ZnBeTe₂ (zinc beryllium telluride) (Pna2₁) | HSE06 | calculated least direct gap 2.74 eV | calculated band gap with spin-orbit coupling 2.43 eV | density 5.38 g/cm³ | energy above competing phases 14 meV/atom
LiHf₂O₄F (Cmcm) | HSE06 | volume 13.7 Å³/atom
Sc₂TiO₅ (scandium titanium oxide) (Cmc2₁) | HSE06 | net magnetic moment 0.00 μB/atom
BaMg₂N₂ (barium magnesium nitride) (P3̄m1), (101̄0) slab | r2SCAN+rVV10 | surface energy 0.96 J/m2
NaCr₄Rh(CO)₂₀(C₂HNF₂)₃(CN)F₂ (P1) | r2SCAN+rVV10 | density 2.23 g/cm³ | cohesive energy 5.43 eV/atom
Rb₂Ba₄Mn₅TeO₁₈ (R3̄m) | r2SCAN+U | shear modulus 52 GPa | Young's modulus 133 GPa
GdB₂ (gadolinium diboride) (P6/mmm), (112̄2) slab | r²SCAN | surface energy 1.79 J/m2
Sr3As2O4F4 (P21/c) | HSE06 | formation energy -2.88 eV/atom
Na₂SnSe₂S(110) surface (C2/m) | r²SCAN | surface energy 0.37 J/m2
Hf₃Ta₂C₅ (hafnium tantalum carbide) (R3̄m) | r²SCAN | density 13.39 g/cm³ | energy above competing phases 2 meV/atom | cohesive energy 8.29 eV/atom | states at Fermi level 0.23 per eV per atom
Cu₄HfTe₄ (copper hafnium telluride) (I4̄2m) | DD-r2SCANH with spin-orbit coupling | calculated band gap 1.86 eV
Ti₂Au₂C (titanium gold carbide) (P3̄m1) | r²SCAN | density 11.32 g/cm³ | cohesive energy 5.39 eV/atom | states at Fermi level 0.44 per eV per atom
MgSnF₆ (magnesium hexafluorostannate) (R3̄) | HSE06 | calculated least direct gap 7.51 eV
NaTaSe2 (P63/mmc) | r2SCAN+rVV10 | density 7.55 g/cm³ | energy above competing phases -17 meV/atom | cohesive energy 4.83 eV/atom
ordered RuGa₀.₅Al₀.₅ (Fm3̄m) | r²SCAN | formation energy -0.52 eV/atom
RbZn₂VMoO₈ (P2₁/c) | r2SCAN+U | calculated least direct gap 3.29 eV